Computed values

| formula | space group | theory | elastic constant C$_{13}$ [GPa] | elastic constant C$_{33}$ [GPa] | elastic constant C$_{44}$ [GPa] | Voigt-Reuss-Hill Poisson ratio ν$_{VRH}$ | polycrystalline longitudinal sound velocity [km s⁻¹] | S-wave velocity of the polycrystalline material [km s⁻¹] |
|---|---|---|---|---|---|---|---|---|
| TiGaB | P-6m2, #187 | LDA | 82.88 | 274.8 | 143.2 | 0.238 | 7.381 | 4.328 |